First-principles data

[phonons alone in PBEsol, at 300 K] Hf₃Zr₄Zn in P6̄m2: electron mean free path at 300 K = 1.7 nm
[r²SCAN+rVV10] SrSn₃S₄ in R3m: calculated band gap = 0.96 eV
[rev-vdW-DF2] CH₂ClF in P2₁: magnetic moment = 0.00 Bohr magnetons per atom
[Boltzmann equation in r²SCAN+rVV10] Cs₂Pd₃Se₄ in Fmmm, temperature: 300: orientation-averaged phonon thermal conductivity at 300 K from r²SCAN Boltzmann transport calculations = 1.92 W/m-K, lowest principal lattice thermal conductivity at 300 K from the phonon Boltzmann equation with r2SCAN force constants = 0.52 W/m-K, max/min LTC anisotropy at 300 K (DFT-r2SCAN + BTE) = 5.10, mean relative phonon linewidth at 300 K (dispersion-corrected r2SCAN) = 1.2 %
[r²SCAN] RbMoO₃Cl in Cm: calculated band gap = 2.77 eV
[r²SCAN] Mg₂P₂Se₆ in R3̄ (remark: or more): maximum directional electron effective mass = 50 m_0, highest hole effective mass in any crystal direction = 50 m_0
[r²SCAN] K₂Pb₂S₃ in C2/c: mass density = 4.15 g/cm³, ΔE vs. competing phases = -23 meV per atom, energy of cohesion = 3.29 eV atom⁻¹
[r²SCAN] PbZn(SCN)4 in C2 (remark: without LO-TO splitting): top zone-centre optical mode = 2208 cm-1
[r²SCAN+D4] 1T-HfS2 in P-3m1: formation energy = -1.81 eV atom⁻¹
[r²SCAN] CsAgO₂ in Cmcm: magnetic moment = 0.00 Bohr magnetons per atom
[r²SCAN+rVV10] CsLuZnTe₃ in Cmcm: calculated Kane energy at the minimum direct band gap = 0.00 eV, calculated optical absorption edge minus bandgap = 0.47 eV
[HSE] LiBaF3 in Pm-3m: calculated minimum direct band gap = 8.75 eV [experimental value: band gap = 9.8 eV]
[r²SCAN+rVV10] NaY2Po3 in P-3m1: mass density = 7.05 g/cm³, ΔE vs. competing phases = 19 meV per atom, energy of cohesion = 4.11 eV atom⁻¹, density of states at the Fermi level = 0.29 per eV per atom
[r²SCAN+rVV10] Tl2ZnSe2 in P-4m2: formation energy = -0.52 eV atom⁻¹
[r²SCAN] CsICl₂ in R3̄m: electric field gradient V_zz at the Cl site = 22.16 10²¹ V/m², η_Q(Cl) = 0.00, NQR frequency ν(³⁵Cl) = 21.89 MHz, ³⁵Cl NQCC = 43.77 MHz
[r²SCAN] NaYCo2O4 in P4/mmm: calculated minimum direct band gap = 0.33 eV
[GGA-PBEsol] LaYbIn₄ in P6̄m2: resistivity of a square wire of width 8 nm at 300 K = 55.0 micro-ohm cm
[r²SCAN+rVV10] NaBiTe₂ in I4₁/amd: frequency of the lowest Γ-point optical mode = -73 cm-1, maximum zone-center phonon frequency without the nonanalytic correction = 173 cm-1
[r²SCAN] TcIr3PtBe3 in P4mm: formation energy = -0.58 eV atom⁻¹
[GGA-PBE] KBa2Au3 in P-3m1, wavelength: 633, thickness: 10: CIELAB chroma C*_ab = 28, flat-surface absorptance averaged over the solar spectrum = 52 %, visible light transmittance of a 10 nm thick film = 74 %, width of the hyperbolic energy window = 0.00 eV
[r²SCAN+rVV10] chalcopyrite InGaP2 in I-42d: frequency of the lowest Γ-point optical mode = 80 cm-1, highest phonon frequency at Γ with the non-analytical term correction = 390 cm-1
[r²SCAN+rVV10] Rb₂GeIBr₃ in Cm: ε_s = 32.4
[PBEsol, for the best-conducting or the mean polarisation] Ca₂MgIn₃ in P3m1, wavelength: 300, thickness: 10: lowest plasmon energy for the most conductive or the average polarisation = 11.13 eV
[at 0 K, the Pockels tensor] Ba₃Al₂F₁₂ in Pnnm: maximum clamped Pockels coefficient r^S = 0.00 pm/V, maximum clamped n³r/ε (ε along the applied field) = 0.00 pm/V, n³r^S in the optimum orientation = 0.0 pm/V
[r²SCAN] LiCu₅P₂ in Immm: average volume per atom = 13.4 A^3/atom
[r²SCAN] Zn₂Si₅O₁₂ in P1: calculated band gap = 4.80 eV
[r²SCAN+rVV10, from the optical spectrum] Zn₂F₅ in Cmmm: intraband plasma frequency = 2.35 eV
[HSE] Ta₂O₃F₄ in Cmcm: ε_s = 17.3
[an independent-particle absorption spectrum (r²SCAN+rVV10, shifted to HSE06's gap)] InGa₃SeS₃ in R3m: birefringence value (Δn) at λ = 589 nm = 0.167, optical constant n at 589 nm = 2.76, calculated optical absorption edge minus bandgap = 0.18 eV
[GGA-PBEsol] CaLu₃Pd₄ in Im3̄m: mass density = 10.45 g/cm³, density of states at the Fermi level = 0.50 per eV per atom
[r²SCAN, from the Fermi surface] CrB-type VB in Cmcm: directionally averaged Drude plasma energy = 4.13 eV
[r²SCAN+rVV10] NbMoO5Cl in Pm: mass density = 4.05 g/cm³, ΔE vs. competing phases = 48 meV per atom, energy of cohesion = 5.79 eV atom⁻¹